HISS + one-dimensional multiphonon theory with HSE06 coupling run on HfZrO4 (Pc), S on O's site, on the O site with 2 Hf + 1 Zr neighbours at a mean 2.11 Å, net spin 0 μB at charge +2 and 1 μB at charge +1, in a metastable form at charge +1 (remark: a lower electronic state was found; one charge is never the lowest (negative U); the carrier changes its orbital on the way; one vibration describes it poorly; from an extrapolated curve; other routes probably dominate; such values missed their lab check badly, and real capture can be far faster) finished: direct nonradiative multiphonon electron capture cross section at T = 300 K, initial charge state +2 = 6.2e-15 cm²
GGA-PBEsol run on tetragonal (P42/nmc) Hf0.25Zr0.75O2 with Ga on 12.5% of the cation sites and compensating vacancies on 3.12% of the O sites, stress-free, one quasi-random Zr21Hf7Ga4O62 cell (remark: not checked against measurements; the tetragonal cell is distorted, and is tetragonal only on average) finished: mean electronic dielectric constant = 5.29
HSE06 hybrid DFT run on β-gallium sesquioxide, beryllium substituting for gallium, Ga site with 4 O ligands, mean bond length 1.84 Å, net spin moment 1 μB when the charge is 0 and 0 μB when it is -1 finished: mass-weighted lattice relaxation ΔQ between the 0 and -1 charge states = 2.72 amu^½ Å, maximum atomic displacement between charge states 0 and -1 = 0.32 Å
DD-r2SCAN run on monoclinic hafnium(IV) oxide, defect pair of carbon substituting for oxygen and an oxygen vacancy defect, O sites: CN = 4 to Hf, d_avg = 2.20 Å, and CN = 4 to Hf, d_avg = 2.20 Å, M = 1 μB (q = -1), 0 μB (q = -2), metastable at q = -1 (remark: such barriers missed their lab check, and real ones can be far lower) finished: classical electron-capture energy barrier from the crossing of the configuration-coordinate curves, initial charge -1 = 0.19 eV, activation barrier for capture of an electron at charge -1, Marcus model = 0.16 eV
LAK on r2SCAN geometries run on amorphous In-Ga oxide (In:Ga = 1:2), O atom (bonded to 3 Ga; 3.11 Å from the defect) at an O vacancy (charge +2; the missing O was bonded to 3 Ga; nearest metals Ga at 1.9 Å, Ga at 2.2 Å, Ga at 2.6 Å, In at 2.8 Å and Ga at 3.1 Å) (remark: such values missed their lab check; a learned potential made the glass; includes a lasting rearrangement of the glass) finished: nuclear quadrupole coupling constant C_Q of ¹⁷O = 4.54 MHz
binary-encounter-Bethe (BEB) theory on G0W0 levels//ωB97X-D3(BJ) run on gaseous MoCl2(PMe3)2, name: dichlorobis(trimethylphosphine)molybdenum (remark: not checked against measurements; a ground state's spin is unsure) finished: ionization rate constant Kiz for Maxwellian electrons at Te = 2 eV = 2.4e-15 m³/s, ionization rate constant Kiz for Maxwellian electrons at Te = 3 eV = 1.5e-14 m³/s, ionization rate constant Kiz for Maxwellian electrons at Te = 5 eV = 7.7e-14 m³/s, ionization rate constant Kiz for Maxwellian electrons at Te = 10 eV = 3.4e-13 m³/s
TASK on r2SCAN geometries run on c-Si (Fd-3m) at a substitutional Ti doping level of 3.9×10²⁰ cm⁻³ (atomic fraction 0.781%), periodic neutral impurities, r2SCAN lattice of the undoped host, spin-orbit coupling neglected (remark: not checked against measurements) finished: ΔEC on doping, lowest sublevel of the split edge = -0.088 eV, spectral weight (split conduction band edge, lowest level) = 60 %, doping-induced shift of the second-lowest level of the split conduction band edge = 0.130 eV, fraction of conduction-band-edge spectral weight in the second lowest of the split levels = 22 %, 3rd-lowest CBM sublevel shift (doped minus undoped) = 0.237 eV, spectral weight of the third-lowest level into which the conduction band edge splits = 13 %
rev-vdW-DF2 run on transition state for O diffusion into Si-terminated ZrSi₂(021), axes c < a < b, 1.6 O atoms/nm², between its most stable site on the surface and that up to 2.58 Å deep finished: O height above the topmost atoms of the clean surface = -2.56 Å, nearest O–Si separation = 1.68 Å, nearest O–Zr separation = 2.07 Å, AIM atomic charge q_O = -1.58 e
r2SCAN with a full core hole run on reduced-density amorphous InGaZnO₄ (ρ = 5.53 g cm⁻³), O atom (neighbours Ga at 1.78 Å (which has 4 O), In at 1.98 Å (4 O); 3.89 Å from the defect) at an O vacancy (charge +2; the missing O was bonded to 3 In and 1 Zn; nearest metals In at 2.2 Å, In at 2.4 Å, In at 2.8 Å, In at 3.3 Å and Zn at 3.5 Å) (remark: such values missed their lab check; a learned potential made the glass; includes a lasting rearrangement of the glass) finished: chemical shift of the O K absorption edge onset vs. the same atom with the defect absent = -1.40 eV, O K-edge absorption centroid shift relative to the same atom without the defect = 0.02 eV
r2SCAN meta-GGA run on amorphous In-Ga-Zn-O (In:Ga:Zn = 1:1:4), Zn atom (neighbours O at 1.94, 1.95 and 2.04 Å; H at 1.71 Å; nearest metal Ga at 2.76 Å; 1.71 Å from the defect) at an O vacancy holding one H (charge 0; as H on metal; the missing O was bonded to 1 In and 2 Zn; nearest metals Zn at 1.8 Å, Zn at 1.9 Å, In at 2.5 Å, Zn at 2.8 Å and In at 3.0 Å) (remark: not checked against measurements; a learned potential made the glass; the isotropic part lacks core polarization; this form is never the stable one in HSE06) finished: isotropic part of the ⁶⁷Zn hyperfine interaction = 15.0 MHz, ⁶⁷Zn HFC tensor principal value of least magnitude = 12.6 MHz, zinc-67 principal hyperfine parameter A of intermediate magnitude = 14.4 MHz, ⁶⁷Zn hyperfine principal value (largest in magnitude) = 18.1 MHz
rev-vdW-DF2 run on adsorbed Al5 cluster on the basal plane of monolayer 1T-SnS₂, no chemical reaction with the support (remark: the same calculation in r2SCAN+rVV10 missed its lab check; a larger cell may hold a lower, longer shape; rests on an intact structure that is metastable against reacting with the surface) finished: energy of the heaped or upright form relative to the flat-lying form = -0.24 eV
rev-vdW-DF2 run on a 6-atom Sb cluster on bare wurtzite ZnO(10-10), lowest form found, unreacted with the surface (remark: the same calculation in r2SCAN+rVV10 missed its lab check; a larger cell may hold a lower, longer shape; the flat form isn't level) finished: average adatom–adatom binding energy per atom of the cluster, isolated-adatom reference (positive = attractive) = 1.01 eV, reaction energy for cluster(N) → cluster(N−1) + isolated adatom, all adsorbed = 1.59 eV, binding energy per atom relative to free atoms (positive = bound) = 2.92 eV, energy required to break up into separate 4- and 2-atom clusters on the surface = 0.55 eV, energy required to break up into separate 3- and 3-atom clusters on the surface = 1.04 eV
BEEF-vdW on rev-vdW-DF2 geometries run on bare rutile GeO₂(110), ordered monolayer of the carboxylic acid C11H5F17O2 (R-COOH → RCOO* + H*, R = 1H,1H,2H,2H-perfluorodecyl, H* on a surface anion), molecular coverage 2.24 nm⁻², 2 per periodic cell (remark: not checked against measurements; sensitive to the slab's thickness) finished: ΔE_rxn per molecule (vs uncoated surface + gas, negative if favourable) = -2.47 eV
DD-PBE0 on HSE06 geometries run on bixbyite diindium trioxide, osmium substituting for indium, charge +2, spin 3/2, on the In site with 6 O at a mean 2.18 Å, about S6 symmetry, nucleus: O with 4 In at 2.10 to 2.26 Å, 4.05 Å from the atom with the most spin, mean of 6 alike finished: ¹⁷O hyperfine coupling (Axx + Ayy + Azz)/3 = -2.54 MHz, A_dip(¹⁷O) (A∥ = A_iso + 2A_dip) = -0.57 MHz, oxygen-17 quadrupole coupling constant (QCC) = -1.46 MHz, spin density integrated over the atom's Voronoi cell = 0.017 electrons
r2SCAN meta-GGA run on Ti5Si3 (P63/mcm), Mn5Si3-type structure, in tension along [10-10], other stresses relaxed finished: Cauchy stress at 1% tensile strain = 2.45 GPa, Cauchy stress at 2.5% tensile strain = 5.98 GPa, Cauchy stress at 5% tensile strain = 11.4 GPa, Cauchy stress at 7.5% tensile strain = 16.1 GPa, Cauchy stress at 10% tensile strain = 20.1 GPa, Cauchy stress at 12.5% tensile strain = 23.3 GPa
r2SCAN meta-GGA run on near-interfacial C_i defect in the Al₂O₃-on-4H-SiC(0001) structure, C-face (0001̄) 4H-SiC/a-Al₂O₃ interface 2, 4.0 Å on the Al₂O₃ side, bonded to 1 Al + 2 O in the +2 state and to 5 Al in the -4 state (remark: one site in one model; a metastable level in HSE06; includes a wider rearrangement of the stack; not converged with the cell's size; the same calculation in HSE06 missed its lab check) finished: Fermi level above the 4H-SiC VBM at which charge states +1 and 0 have equal formation energy = 0.11 eV